{"compound": "α-cristobalite SiO2(101) with 4.9 single silanols per nm²", "system": "C atom (in C2H6OSSb; bonded to 2 H, O and C) of the adsorbed product of the step O-Sb(OEt)2* + H2S → O-Sb(OEt)(SH)* + EtOH (earlier: Sb(OEt)3 binds at O-H and loses OEt as EtOH), coverage 0.61 per nm²", "method": "r2SCAN+rVV10", "remark": "the product may have lower forms", "C–H bond length [angstrom]": 1.10, "C–O bond length [angstrom]": 1.44, "bond length d(C-C) [angstrom]": 1.51, "height along the surface normal, measured from the adsorbate-free slab's topmost heavy atom [angstrom]": 2.1}
{"compound": "(010)-oriented β-Ga2O3 with a hydroxylated surface (terminal OH: 5.8 × 10¹⁴ cm⁻², bridging OH: 5.8 × 10¹⁴ cm⁻²)", "system": "C atom (in C4H10GaO3; bonded to 2 H, O and C) of the adsorbed product of the step O-GaEt2* + O3 → O-GaEt(CH2CH2-OOOH)* (earlier: GaEt3 binds at O-H and loses Et as C2H6), coverage 0.73 per nm²", "method": "r2SCAN+rVV10", "remark": "the product may have lower forms", "C–H bond length [angstrom]": 1.09, "C–O bond length [angstrom]": 1.45, "bond length d(C-C) [angstrom]": 1.51, "height along the surface normal, measured from the adsorbate-free slab's topmost heavy atom [angstrom]": 1.8}
{"compound": "dimerized Ge(100) (2×1) with a monolayer of H, one on each dimer atom", "system": "C atom (in C2H6In; bonded to 3 H and In; one of 2 alike) of reacted InMe3 (split into C2H6In (on Ge) and CH3 (on Ge)), coverage 0.78 per nm²", "method": "r2SCAN+rVV10", "remark": "other products may be lower", "C–H bond length [angstrom]": 1.09, "C–In bond length [angstrom]": 2.17, "height along the surface normal, measured from the adsorbate-free slab's topmost heavy atom [angstrom]": 3.8}
{"compound": "pristine (-111) facet of m-ZrO2", "system": "C atom (bonded to 3 H and Si; one of 3 alike) of intact adsorbed SiMe3(OMe), coverage 0.75 per nm²", "method": "r2SCAN+rVV10", "remark": "at best metastable, as a reacted form is lower", "C–H bond length [angstrom]": 1.09, "C–Si bond length [angstrom]": 1.86, "height along the surface normal, measured from the adsorbate-free slab's topmost heavy atom [angstrom]": 3.8}
{"compound": "unpassivated diamond (100) 2×1 with symmetric dimers", "system": "C atom (in CH3; bonded to 3 H, and to C of the surface) of reacted SiMe3Cl (split into C2H6ClSi (on C) and CH3 (on C)), coverage 0.99 per nm²", "method": "r2SCAN+rVV10", "remark": "other products may be lower", "C–H bond length [angstrom]": 1.09, "bond length from adsorbate C to surface C [angstrom]": 1.51, "height along the surface normal, measured from the adsorbate-free slab's topmost heavy atom [angstrom]": 1.5}
{"compound": "clean Cu2O(111)", "system": "C atom (in C6H16NSi; bonded to H, N and 2 C; one of 2 alike) of reacted SiH3(NiPr2) (split into C6H16NSi (on Cu and O) and H (on Cu)), coverage 0.81 per nm²", "method": "r2SCAN+rVV10", "remark": "another termination may be more stable; the surface is metastable, as it has a lower form; includes a rearrangement of the slab; other products may be lower", "C–H bond length [angstrom]": 1.09, "C–N bond length [angstrom]": 1.52, "d_min(C–C) [angstrom]": 1.52, "maximum bond distance r_max(C–C) [angstrom]": 1.53, "height along the surface normal, measured from the adsorbate-free slab's topmost heavy atom [angstrom]": 2.4}
{"compound": "clean (111) facet of bixbyite-structured In2O3", "system": "C atom (bonded to H and 2 C) of intact adsorbed hexafluoroacetylacetone (enol), coverage 0.56 per nm²", "method": "r2SCAN+rVV10", "C–H bond length [angstrom]": 1.08, "d_min(C–C) [angstrom]": 1.35, "maximum bond distance r_max(C–C) [angstrom]": 1.49, "height along the surface normal, measured from the adsorbate-free slab's topmost heavy atom [angstrom]": 1.9}
{"compound": "pristine (110) facet of rutile-type SnO2", "system": "C atom (in C2H6N; bonded to 3 H and N; one of 2 alike) of reacted HfCp(NMe2)3 (split into C9H17HfN2 (on O) and C2H6N (on Sn)), coverage 0.78 per nm²", "method": "r2SCAN+rVV10", "remark": "other products may be lower", "C–H bond length [angstrom]": 1.10, "C–N bond length [angstrom]": 1.46, "height along the surface normal, measured from the adsorbate-free slab's topmost heavy atom [angstrom]": 1.5}
{"compound": "bare Co(0001)", "system": "C atom (in CH3; bonded to 3 H, and to 3 Co of the surface) of reacted SiMe3(NHSiMe3) (split into C5H16NSi2 (on Co) and CH3 (on Co)), coverage 0.68 per nm²", "method": "r2SCAN+rVV10", "remark": "other products may be lower", "C–H bond length [angstrom]": 1.11, "shortest C–Co bond length to the surface [angstrom]": 2.16, "maximum bond length r_max(C–Co_surf) [angstrom]": 2.18, "height along the surface normal, measured from the adsorbate-free slab's topmost heavy atom [angstrom]": 1.7}
{"compound": "Ir(111), with a quarter layer of O in fcc hollows (2×2)", "system": "C atom (bonded to 3 H and C; one of 2 alike) of intact adsorbed HNEt2, coverage 0.98 per nm²", "method": "r2SCAN+rVV10", "C–H bond length [angstrom]": 1.09, "bond length d(C-C) [angstrom]": 1.51, "height along the surface normal, measured from the adsorbate-free slab's topmost heavy atom [angstrom]": 2.3}
{"compound": "hydroxylated α-Al2O3 (0001) facet with bridge-bonded OH at a surface concentration of 15.3/nm²", "system": "C atom (in a molecule with no bond to the surface; bonded to 3 H and C; one of 3 alike) of intact adsorbed (2,4-dimethylpentadienyl)(ethylcyclopentadienyl)ruthenium, coverage 0.73 per nm²", "method": "r2SCAN+rVV10", "C–H bond length [angstrom]": 1.09, "bond length d(C-C) [angstrom]": 1.51, "height along the surface normal, measured from the adsorbate-free slab's topmost heavy atom [angstrom]": 5.5}